DFT results

compound & system & functional & remark & 3D migration barrier [eV] \\
\hline
AlAs & Br migration by the interstitial mechanism, zinc-blende, charge -1 & RPA+ on r²SCAN's orbitals & not checked against measurements & 0.72 \\